Ni4Ge3Si(016) (space group P2_1/m), no spin | r²SCAN | workfunction 4.58 eV
Na15Ba12RhAs16 (space group Cm) | r2SCANh (remark: the magnetic order is undecided) | total magnetic moment per atom 0.05 Bohr magnetons per atom
Ba2Ni2CuN2 (space group Cmce) | r²SCAN | total magnetic moment per atom 0.00 Bohr magnetons per atom
YHf3N4(0001) (space group P6_3/mmc) | r²SCAN (remark: on (0001), nearest to Y) | DFT-r2SCAN reaction barrier for H2 dissociation starting from the free molecule and clean surface 0.077 eV
AlSiTe3 (space group P-31m) | r2SCAN+D4 | bulk modulus K 28 GPa
U2Al (space group C2/m) | r²SCAN | root mean square Fermi velocity 2.09 10⁵ m/s | plasma energy along the a direction 2.47 eV | plasma frequency for light polarized along b 2.69 eV | ωp (E ∥ c) 3.34 eV
Ta3In (space group Pm-3n), (100) surface | r²SCAN | workfunction 4.06 eV
rock-salt yttrium monoarsenide (space group Fm-3m) | r²SCAN | mass per unit volume 5.51 g/cm3 | energy relative to the most stable decomposition products -293 meV atom⁻¹ | cohesion energy 5.32 eV/atom | electronic density of states at the Fermi level N(EF) 0.08 per eV per atom [lab value: density = 5.59 g/cm³ (cubic), cohesive energy = 1043 kJ/mol (heats of formation)]
magnesium germanium diarsenide (MgGeAs2) (space group I-42d), (116) facet | r2SCAN+rVV10 | surface energy γ 0.85 J m-2
Zr6NiSn2(21-30) (space group P-62m), no spin | r²SCAN | surface energy γ 1.76 J m-2
Mn2Fe3Al4 (space group P1) | r²SCAN | bulk modulus K 118 GPa
CaIrCu(110) (space group Imma) | r²SCAN | workfunction 3.36 eV
Ba5SrO6 (space group C2/m) | r²SCAN | total magnetic moment per atom 0.00 Bohr magnetons per atom
K3GaS3 (space group P21/c) | HSE | calculated lowest direct bandgap 3.98 eV | calculated band gap including spin-orbit coupling 3.91 eV
strontium metatantalate (SrTa2O6) (space group Pm-3) | r2SCAN+rVV10 | formation enthalpy -3.27 eV/atom
InSn7 (space group P-43m) | r²SCAN | mass per unit volume 5.54 g/cm3 | energy relative to the most stable decomposition products 33 meV atom⁻¹ | cohesion energy 3.08 eV/atom | electronic density of states at the Fermi level N(EF) 0.35 per eV per atom